Calculated properties

gaseous Mo(CO)2, name: dicarbonylmolybdenum | CCSD(T)//ωB97X-D3(BJ) (remark: a ground state's spin is unsure) | adiabatic electron affinity 1.46 eV
gaseous ZrF4(PH3), name: tetrafluoro(phosphine)zirconium | r2SCAN-D4//ωB97X-D3(BJ) (remark: not checked against measurements; another form is lower in this method) | adiabatic electron affinity (the anion is in loosely held pieces) 0.37 eV | anion vertical detachment energy (the anion is in loosely held pieces) 2.02 eV
gaseous Mn(NH2)(CO)3, name: amidotricarbonylmanganese | ωB97M-V//ωB97X-D3(BJ) (remark: not checked against measurements; the double hybrid and the other functionals disagree) | adiabatic electron affinity 1.42 eV | anion vertical detachment energy 1.79 eV
gaseous AuBr2, name: gold dibromide | ωB97M-V//ωB97X-D3(BJ) | adiabatic electron affinity 4.43 eV
gaseous Mo(EtCp)(CO), name: carbonyl(ethylcyclopentadienyl)molybdenum | r2SCAN-D4//ωB97X-D3(BJ) (remark: a ground state's spin is unsure) | adiabatic electron affinity 0.90 eV
gaseous TiCl4(NCMe), name: (acetonitrile)tetrachlorotitanium | r2SCAN-D4//ωB97X-D3(BJ) (remark: not checked against measurements; the ion may have a lower form) | adiabatic electron affinity (the anion is in loosely held pieces) 2.49 eV
gaseous CuCl(NCMe), name: (acetonitrile)chlorocopper | CCSD(T)//ωB97X-D3(BJ) (remark: not checked against measurements; the ion may have a lower form) | adiabatic electron affinity (the anion is rearranged) 0.46 eV
gaseous Rh(NO), name: nitrosylrhodium | B2GP-PLYP-D3(BJ)//ωB97X-D3(BJ) (remark: not checked against measurements; spin-contaminated; this method's vertical and adiabatic electronic energies are in an impossible order, so at least one is poor) | adiabatic electron affinity 0.42 eV